formula & symmetry & system & functional & remark & result \\
\hline
O atom elimination from COBr$_{2}$ upon gas-phase electron capture to leave the CBr$_{2}$⁻ anion & - & - & PBE0-D3(BJ)//ωB97X-D3(BJ) & not checked against measurements & thermochemical threshold E$_{th}$(0 K) 5.31 eV \\
the aqueous cleavage of the Si-N bond of Si(CH3)2(NH2)-NHSiH3 (a cluster model of SiCN) by water & - & 3 further explicit waters, in pure water, direct path with no adduct & PBE0-D3(BJ)/SMD//B3LYP-D4 & this method missed its lab check; the change with temperature is unreliable; a lower path may exist; ωB97M-V's Si-N barriers are far below those from measured etch rates & log10 of the Eyring rate constant per bond (s⁻¹) in pure water at 80 °C -5.9; log10 of the Eyring rate constant per bond (s⁻¹) in pure water at 160 °C -4.0 \\
breaking of the Si-C bond by H2O attack on Si(OH)$_{3}$-CH$_{3}$ (a molecular model of low-k organosilicate) in aqueous media & - & pure water, 3 explicit water molecules added, via the associative pathway & DLPNO-CCSD(T)/CBS//B3LYP-D4 plus ωB97M-V/SMD solvation & this method missed its lab check & Gibbs free energy barrier at 25 °C (largest rise from the reactants or any preceding minimum) 220.0 kJ mol⁻¹; log10 of the Eyring rate constant per bond (s⁻¹) in pure water at 25 °C -25.7 \\
the gas-phase dissociative ionization e⁻ + ZrF(NH2) → ZrF + NH2⁺ + 2 e⁻ & - & - & r2SCAN-D4//ωB97X-D3(BJ) & not checked against measurements; a ground state's spin is unsure & thermochemical threshold E$_{th}$(0 K) 15.40 eV \\
gas-phase reaction Mn(SiH3)(CO)5 → Mn(SiH3)(CO)4 + CO & - & - & r2SCAN-D4//PBE0-D3(BJ) & this method missed its lab check & DH_298 (bond dissociation enthalpy) 202.7 kJ mol⁻¹ \\
unsupported 8-cation-layer (011) slab cleaved from ferroelectric o-ZrO$_{2}$ (Pca21) & - & polar axis c, with 1 × (O added as a peroxide) on each face per 38 Å² cell, faces named by its polarization as cut & one-shot HSE06 on r2SCAN+rVV10 orbitals and geometries & not checked against measurements; the film left that phase as it relaxed, and what it became depends on the search; the k-mesh can miss a band edge & IE (positive polar face) 7.25 eV; ionization potential of the negatively polarized surface 7.25 eV; electron affinity of the positive polar surface 1.90 eV; χ (P⁻ surface) 1.91 eV; theoretical band gap E$_{g}$ (counting any surface states) 5.35 eV \\
[SnF$_{3}$]− in water & - & three-coordinate pyramidal, singlet & B3LYP-D4/C-PCM with no outer waters & - & bond distance R(Sn–F) 2.079 Å \\
a-InGaZnO$_{4}$ (low density, 5.53 g/cc) & - & O atom (bonded to 3 In; to 4 In without the defect; 2.38 Å from the defect) at an O vacancy (charge 0; the missing O was bonded to 3 In and 1 Ga; nearest metals In at 1.7 Å, Ga at 1.8 Å, In at 2.4 Å, In at 2.6 Å and Zn at 3.3 Å) & LAK on r2SCAN geometries & such values missed their lab check; a learned potential made the glass & ¹⁷O quadrupolar coupling constant C_Q 4.36 MHz \\
pristine ruthenium (0001) substrate & - & Br atom (bonded to Hf, and to 3 Ru of the surface; one of 2 alike) of intact adsorbed HfBr4, surface coverage 0.99 nm⁻² & PBEsol ΔSCF on r2SCAN+rVV10 geometries & its lab check passed, but had no case like this & Br 3d5/2 core-level binding energy relative to E$_{F}$ (calibrated against one experimental peak) 69.74 eV \\
Si & - & point defect C$_\text{i}$, charge 0, C2v symmetry, local vibrational mode: the highest of 2 & r2SCAN & - & ν$_{harm}$ 946 cm⁻¹; harmonic vibrational frequency (64-site supercell, single k-point) 964 cm⁻¹; harmonic vibrational wavenumber after ¹²C → ¹³C isotopic substitution of the defect's C 915 cm⁻¹ \\
an adlayer of atomic F on Ir(111) & - & 1.03 nm² cell & r2SCAN+rVV10//rev-vdW-DF2 & at best metastable in rev-vdW-DF2; a forced packing, past saturation & integral formation energy per adsorbate at 21.3 nm⁻², referred to gaseous F$_{2}$ -1.64 eV \\
sinoite (Si$_{2}$N$_{2}$O) & - & point defect Sn$_\text{Si}$, N↑ − N↓ equivalent to 1 μB at q = -1 and 0 μB at q = -2 & HSE06 & one charge is never the lowest (negative U); one vibration describes it poorly; such values missed their lab check & electron–phonon coupling strength (Huang–Rhys factor) in charge state -1, from the geometry of charge state -2 65; effective vibrational quantum ħΩ at charge -1 along the generalized coordinate Q between charge states -1 and -2 29 meV; electron–phonon coupling strength (Huang–Rhys factor) in charge state -2, from the geometry of charge state -1 37; effective vibrational quantum ħΩ at charge -2 along the generalized coordinate Q between charge states -1 and -2 48 meV; full width at half maximum of the emission band at 0 K for hole capture at charge -2 0.56 eV \\
tetragonal BaTiO$_{3}$ & - & point defect Mo$_\text{Ba}$ & r2SCAN & the perfect host is probably unstable at 0 K & net atomic charge of Mo from Bader analysis, defect charge state +4 2.77 e; net atomic charge of Mo from Bader analysis, defect charge state +3 2.44 e; net atomic charge of Mo from Bader analysis, defect charge state +2 2.18 e \\
β-Si$_{3}$N$_{4}$ & - & Ge$_\text{Si}$-H$_\text{i}$, charge 0, spin 1/2, about Cs symmetry, nucleus: Ge with 3 N at 1.85 to 1.88 Å, part of the defect and with the most spin & PBEsol on HSE06 geometries & this charge is never the stable one & ⁷³Ge quadrupolar coupling constant 13.9 MHz; spin density integrated over the atom's Voronoi cell 0.469 electrons \\
chlorinated (110) surface of rutile TiO$_{2}$ bearing 2.6 Cl/nm² at terminal sites and 2.6 Cl/nm² at bridging sites & - & etch step *TiCl2 + *O + HF(g) + H2O(g) → *TiCl2-F + *O-H + H2O(g) (HF splitting its H-F bond over TiCl2 and O, with H2O as the proton's relay), reactant geometry around one Ti of the site: r(Ti-O) = 1.83, 1.84, 1.96, 2.01 Å, r(Ti-Cl) = 2.47, 2.50 Å, in-plane cell area 1.15 nm² & rev-vdW-DF2//r2SCAN+rVV10 & not checked against measurements; a barrierless path may exist; a higher saddle may lie on the way; includes the strain of a crowded layer; sensitive to the slab's thickness; the barrier may be largely the molecule's release from another site; the saddle covers only a later part of the step & forward activation barrier starting from the adsorbed reactant 0.89 eV; transition-state energy relative to the separated reactants -1.04 eV \\
the gas-phase reaction Rh(CH2CHCHCH2)Cp → Rh(CH2CHCHCH2) + Cp & - & - & CCSD(T)//PBE0-D3(BJ) & not checked against measurements & reaction enthalpy Δ$_{r}$H at T = 298 K 461.6 kJ mol⁻¹ \\
bare Mo(110) & - & reaction MoCl5 → MoCl4* + Cl* at a full inhibitor layer of bis(dimethylamino)dimethylsilane (bound by SiMe2(NMe2)2 → SiC6H17N2* + ½ H2; 2.0 per nm²), 1.54 nm² cell, gas at 10 Pa & transition-state theory on r2SCAN+rVV10 & not checked against measurements; from a constrained structure, not a true saddle; other bonds change too; the inhibitors move aside, over an unknown barrier; with estimated vibrations & log10 of the reverse rate constant in s⁻¹ at 400 °C 6.4 \\
HfSiO$_{4}$ & No. 141 & point defect Sn$_\text{Hf}$, lowest-energy configuration for each charge state & HSEsol & the supercell may bias an open shell's anisotropy; not checked against measurements & dE_f/dε_∥ ((001) biaxial strain, tension positive, charge state +1, E$_{F}$ = E$_{VBM}$) 59 meV/%; rate of change of the formation energy with uniaxial-stress tensile strain along [100], q = +1, Fermi energy at the valence band edge, lowest value over orientations 24 meV/%; formation energy change per unit tensile strain under [100] uniaxial stress, highest value over orientations, q = +1, E$_{F}$ at the valence band maximum 32 meV/% \\
amorphous indium gallium zinc oxide with an atomic ratio of In:Ga:Zn = 1:3:6 & - & O atom (bonded to 1 In and 2 Ga; 3.00 Å from the defect) at an O vacancy holding one H (charge -1; as H on metal; the missing O was bonded to 1 Ga and 2 Zn; nearest metals Ga at 1.5 Å, Zn at 1.7 Å, Zn at 1.8 Å, Zn at 2.7 Å and Ga at 3.3 Å) & r2SCAN & such values missed their lab check; a learned potential made the glass; metals trap two of the electrons, and in HSE06 such forms are almost never as stable as charge +1 & ¹⁷O quadrupolar coupling constant C_Q 4.99 MHz; quadrupole asymmetry parameter η 0.31 \\
CuAl$_{2}$ & No. 140 & point defect Mn$_\text{Cu}$ & r2SCAN & not checked against measurements & defect formation energy of dissolved Mn, chemical potentials fixed by bulk Mn and bulk Cu 0.37 eV \\
gas-phase dissociative electron attachment e⁻ + pyrrole → C4H4N (SMILES C1=C[N]C=C1) + H⁻ & - & - & CCSD(T)//ωB97X-D3(BJ) & not checked against measurements & thermochemical threshold E$_{th}$(0 K) 3.30 eV \\
zinc blende AlN with Mg on 25% of the cation sites and Si on 25% of the cation sites & - & stress-free, one quasi-random Al24Mg12Si12N48 cell & r2SCAN+rVV10 & not checked against measurements & relative energy with respect to the wurtzite phase 52.9 meV per formula unit \\
bare α-Al$_{2}$O$_{3}$ (0001) substrate & - & C atom (in CH3; bonded to 3 H, and to Al of the surface; one of 2 alike) of reacted GaMe3 (split into CH3Ga (on O) and 2 × CH3 (on Al)), surface coverage 0.73 nm⁻² & r2SCAN on r2SCAN+rVV10 geometries & other products may be lower & ground-state Bader charge of C -0.69 e; Bader charge of C with the core hole (hole charge included) -1.34 e; extra electrons in the adsorbate's Bader volumes with the core hole relative to the ground state (overestimate of charge transfer) 0.18; range of initial-state C 1s core-level shifts among like atoms (max − min) 0.08 eV \\
bare W(110) versus methylated amorphous SiO2 (a model of SiOCH), with 2.8 Si-CH3 and 1.4 OH per nm² & - & initial uptake of tetrakis(dimethylamido)hafnium after the inhibitor butanal (100 Pa; a full layer wherever it stays), precursor at 10 Pa & transition-state theory on r2SCAN+rVV10 (no better than guessing on published processes) & this method missed its lab check on sticking probabilities; first steps on ideal surfaces, not a film's selectivity; one patch of a glass that a learned potential made; the slab may have a lower form; this approach missed its lab check on selectivity; uptake on SiOCH may be too high; uptake on W(110) may be too high & log10(R_W(110)/R_SiOCH) for uptake at 150 °C -17.8; log10(R_W(110)/R_SiOCH) for uptake at 250 °C -16.5; log10(R_W(110)/R_SiOCH) for uptake at 350 °C -15.5 \\
CH$_{3}$C(O)NCH on the (0001) surface of cobalt & - & - & rev-vdW-DF2 & - & smallest bond length between C of the adsorbate and Co of the surface 1.88 Å; smallest bond length between N of the adsorbate and Co of the surface 1.99 Å; smallest bond length between O of the adsorbate and Co of the surface 2.08 Å; maximum C-H bond length within the adsorbate 1.10 Å; adsorbate C–N bond length 1.38 Å; C-C bond length of the adsorbed species 1.49 Å \\
amorphous In-Ga-O with In:Ga = 1:5 & - & Ga atom (with a share of the trapped electrons; neighbours O at 1.88, 1.91 and 2.11 Å; nearest metal Ga at 2.44 Å; 1.47 Å from the defect) at an O vacancy (charge 0; the missing O was bonded to 3 Ga; nearest metals Ga at 1.5 Å, Ga at 1.8 Å, Ga at 2.1 Å, Ga at 3.2 Å and Ga at 3.5 Å) & r2SCAN & a learned potential made the glass & number of s electrons gained within the atom's sphere on introducing the defect 0.14 \\
(101) face of alpha-cristobalite SiO$_{2}$ carrying 4.9 hydroxyls per square nanometre as single silanols & - & C atom (in C6H19GaN3; bonded to 3 H and N; C-N 1.44 Å; one of 4 alike) of reacted Ga(NMe2)3 (turned into C6H19GaN3 (with H from the slab, on O)), surface coverage 0.61 nm⁻² & HSE06 ΔSCF on r2SCAN+rVV10 geometries & not checked against measurements; other products may be lower & core-level C 1s binding-energy shift (relative to C bonded to 3 H and N in gaseous Ga(NMe2)3) 0.31 eV \\
hydroxylated m-HfO$_{2}$(-111) surface (OH coverage: 2.3 nm⁻² terminal, 2.3 nm⁻² bridging) & - & band of the skeletal bend at C bonded to two C and N (mixed with the bend of CH bonded to two C; the highest in wavenumber of 4 such; one mode per cell) at the reacting site after the step OH* + aniline → NHPh* + H2O, lateral cell size 1.3 nm² & PBEsol & not checked against measurements; the product may have lower forms & IR intensity per cell with the field normal to the surface 14 km/mol \\
first intermediate in the aqueous cleavage of the Si-N bond of Si(NHSiH3)(OH)2-NHSiH3 (a cluster model of silicon nitride) by F⁻ & - & 3 further explicit waters, etchant at 1 mol/L, associative path; at this point: adduct & B3LYP-D4/C-PCM & - & Si–N(leaving group) distance 1.744 Å; internuclear separation R(Si–F) of the new bond 1.767 Å; entering group–reaction centre–leaving group bond angle 88 ° \\
[CrF(OH)$_{3}$(H$_{2}$O)$_{2}$]− in water & - & octahedral structure, 2S + 1 = 4 & B3LYP-D4/C-PCM with 12 explicit outer waters & - & mean Cr–F bond distance 1.970 Å; mean Cr–O(hydroxo) distance 1.951 Å; average Cr–O$_{w}$ bond distance 2.089 Å; number of H-bonds donated to outer-shell waters 5; count of accepted hydrogen bonds from outer-sphere water 9 \\
amorphous In-Ga-Zn oxide (In:Ga:Zn = 4:2:3) & - & In atom (bonded to 5 O; 2.96 Å from the defect) at interstitial H (charge -1; as H on metal; nearest metals In at 1.9 Å, In at 2.1 Å, In at 3.0 Å, Zn at 3.3 Å and Ga at 3.6 Å) & r2SCAN & not checked against measurements; a learned potential made the glass; usually not the lowest form at this charge; without the cell's charged background, about 0.2 eV higher per unit of positive charge; with the core hole its sign may differ & initial-state In 1s core-level binding energy shift relative to the In average in the defect-free film 0.17 eV; initial-state ΔBE(In 1s) vs. the same atom without the defect 0.05 eV \\
amorphous indium gallium zinc oxide with an atomic ratio of In:Ga:Zn = 1:3:2 & - & Zn atom (bonded to 4 O; 3.70 Å from the defect) at interstitial H (charge +1; as a hydroxyl; nearest metals Ga at 2.3 Å, Zn at 2.7 Å, In at 2.7 Å, Ga at 2.9 Å and In at 2.9 Å) & LAK on r2SCAN geometries & such values missed their lab check; a learned potential made the glass; the sign means little, as η is near 1 & ⁶⁷Zn quadrupole coupling constant (C_Q) 22.4 MHz \\